Co in P63/mmc, in tension along [2-1-13], other stresses relaxed; RPBE (remark: not checked against measurements; in PBEsol an instability sets in before the peak); nominal tensile strain at the stress maximum 10 %
CdSe in F-43m, in tension along [100], other stresses relaxed; r2SCAN meta-GGA (remark: not checked against measurements; in r2SCAN an instability sets in before the peak); nominal tensile strain at the stress maximum 47.5 %
BeSe in F-43m, in tension along [111], other stresses relaxed; RPBE (remark: not checked against measurements); nominal tensile strain at the stress maximum 12.5 %
orthorhombic intermetallic Cu3Sn in Pmmn, D0a structure, axes b < c < a, in tension along [100], other stresses relaxed; r2SCAN meta-GGA (remark: not checked against measurements); nominal tensile strain at the stress maximum 10 %